{"formula": "ordered Ga0.75Al0.25P", "sg": "No. 215", "case": "C_P defect, ordered alloy", "xc": "DD-RSH-CAM", "r_min(C–Al), charge state q = -1 [angstrom]": 1.99, "Δr(C) from the lattice site, q = -1 [angstrom]": 0.03}